Simulation summary

6-layer stack of BN in Ab Bc Ab Bc Ca Bc stacking, stacking listed bottom to top, anions in uppercase
functional: r2SCAN+rVV10
remark: not checked against measurements
wavefunction weight on layer 6 from the bottom at the valence band edge Ev: 0.00 %
vacuum-aligned CBM at M (top-side vacuum reference): -1.204 eV
contribution of layer 1 from the bottom to the conduction band minimum: 0.00 %
contribution of layer 2 from the bottom to the conduction band minimum: 4 %
contribution of layer 3 from the bottom to the conduction band minimum: 14 %
contribution of layer 4 from the bottom to the conduction band minimum: 28 %